formula; symmetry; method; result
AlRuO3; R32; r²SCAN; magnetic moment 0.00 Bohr magnetons per atom
NaRuO2F2; P-421c; r²SCAN; "crystallographic density Dx 4.42 g/cm3; formation energy with respect to competing phases 57 meV/atom; cohesion energy 4.34 eV per atom"
HfMoO5; Pnma; HSE06+D3; magnetic moment 0.00 Bohr magnetons per atom
Pt12(BF4)(PO4)(SO4)10; P2; r²SCAN; ΔHf -1.10 eV per atom